## Ti₃In₃Al₂ (P6̄2m)
r2SCAN results
electrons per atom (filled shells, Ti 3d): 3.0
band centre from the Fermi level (filled shells, Ti 3d): -1.52 eV
electrons per atom (filled shells, In 5s): 1.0
band centre from the Fermi level (filled shells, In 5s): -6.25 eV
electrons per atom (filled shells, In 5p): 2.2
band centre from the Fermi level (filled shells, In 5p): -3.45 eV

## LaIn₂S₄ (Cmcm)
r2SCAN results
electrons per atom (filled shells, S 3p): 4.6
band centre from the Fermi level (filled shells, S 3p): -4.02 eV

## TiNiZn2 (I4/mmm)
r2SCAN results
electrons per atom (filled shells, Ti 3d): 3.2
band centre from the Fermi level (filled shells, Ti 3d): -1.90 eV
electrons per atom (filled shells, Ni 3d): 8.9
band centre from the Fermi level (filled shells, Ni 3d): -2.22 eV
electrons per atom (filled shells, Zn 3d): 10
band centre from the Fermi level (filled shells, Zn 3d): -7.52 eV

## Ti₄BC₂ (Cmcm)
r2SCAN results
electrons per atom (filled shells, Ti 3d): 2.8
band centre from the Fermi level (filled shells, Ti 3d): -2.31 eV
electrons per atom (filled shells, B 2p): 2.7
band centre from the Fermi level (filled shells, B 2p): -2.14 eV
electrons per atom (filled shells, C 2p): 3.4
band centre from the Fermi level (filled shells, C 2p): -3.29 eV

## Cs₂KSbBr₆ (P2₁/c)
r2SCAN+rVV10 results
electrons per atom (filled shells, Sb 5p): 2.1
electrons per atom (filled shells, Br 4p): 5.6
band centre from the valence band top (filled shells, Br 4p): -1.62 eV

## In₃UBr₇ (P1)
r2SCAN+U results
electrons per atom (filled shells, In 5s): 1.9
band centre from the valence band top (filled shells, In 5s): -2.38 eV
electrons per atom (filled shells, In 5p): 0.9
electrons per atom (filled shells, U 6d): 2.2
electrons per atom (filled shells, U 5f): 2.8
band centre from the valence band top (filled shells, U 5f): -1.25 eV

## C26H24Cl2FeN8O10S2 (P-1)
r2SCAN+rVV10 results
electrons per atom (filled shells, N 2p): 3.3
band centre from the valence band top (filled shells, N 2p): -5.27 eV
electrons per atom (filled shells, H 1s): 0.6
band centre from the valence band top (filled shells, H 1s): -6.44 eV
electrons per atom (filled shells, S 3p): 3.7
band centre from the valence band top (filled shells, S 3p): -5.00 eV

## ThPuBr6 (R-3)
r2SCAN+U results
electrons per atom (filled shells, Br 4p): 5.3
band centre from the valence band top (filled shells, Br 4p): -4.67 eV

## NiCu₅Au₆ (Immm)
r2SCAN results
electrons per atom (filled shells, Ni 3d): 9.0
band centre from the Fermi level (filled shells, Ni 3d): -0.99 eV
electrons per atom (filled shells, Cu 3d): 9.8
band centre from the Fermi level (filled shells, Cu 3d): -2.51 eV
electrons per atom (filled shells, Au 5d): 9.7
band centre from the Fermi level (filled shells, Au 5d): -4.85 eV

## LaTh₃Bi₄ (Cmmm)
r2SCAN+rVV10 results
electrons per atom (filled shells, La 5d): 2.1
electrons per atom (filled shells, La 4f): 0.2
band centre from the Fermi level (filled shells, La 4f): -1.70 eV
electrons per atom (filled shells, Th 6d): 2.7
electrons per atom (filled shells, Th 5f): 0.5
band centre from the Fermi level (filled shells, Th 5f): -1.66 eV

## Sc₃Zn₄Ge₂ (P6̄2m)
r2SCAN results
electrons per atom (filled shells, Ge 4p): 3.7
band centre from the Fermi level (filled shells, Ge 4p): -3.37 eV

## BiS (Pnma)
r2SCAN+rVV10 results
electrons per atom (filled shells, Bi 6s): 1.9
band centre from the valence band top (filled shells, Bi 6s): -10.72 eV
electrons per atom (filled shells, Bi 6p): 2.5
electrons per atom (filled shells, S 3p): 4.7
band centre from the valence band top (filled shells, S 3p): -3.09 eV

## C₁₄H₁₄AgClN₄O₄ (P1̄)
r2SCAN+rVV10 results
electrons per atom (filled shells, Ag 4d): 9.8
band centre from the valence band top (filled shells, Ag 4d): -2.04 eV
electrons per atom (filled shells, C 2p): 2.8
band centre from the valence band top (filled shells, C 2p): -5.22 eV
electrons per atom (filled shells, O 2p): 4.7
band centre from the valence band top (filled shells, O 2p): -3.98 eV

## Sr₂Ni₄BiSb₃ (P4̄m2)
r2SCAN results
electrons per atom (filled shells, Ni 3d): 9.0
band centre from the Fermi level (filled shells, Ni 3d): -1.66 eV
electrons per atom (filled shells, Bi 6s): 1.8
band centre from the Fermi level (filled shells, Bi 6s): -11.41 eV
electrons per atom (filled shells, Bi 6p): 3.6
band centre from the Fermi level (filled shells, Bi 6p): -3.63 eV

## Cs₆OTe₂ (Fm3̄m)
r2SCAN+rVV10 results
electrons per atom (filled shells, Cs 5p): 5.9
band centre from the valence band top (filled shells, Cs 5p): -8.68 eV
electrons per atom (filled shells, O 2p): 5.4
band centre from the valence band top (filled shells, O 2p): -0.62 eV
electrons per atom (filled shells, Te 5s): 1.8
band centre from the valence band top (filled shells, Te 5s): -8.92 eV

## TbScGe (I4/mmm)
r2SCAN results
electrons per atom (filled shells, Tb 5d): 2.1
band centre from the Fermi level (filled shells, Tb 5d): -1.77 eV
electrons per atom (filled shells, Sc 3d): 1.8
band centre from the Fermi level (filled shells, Sc 3d): -1.53 eV
electrons per atom (filled shells, Ge 4s): 1.4
band centre from the Fermi level (filled shells, Ge 4s): -8.47 eV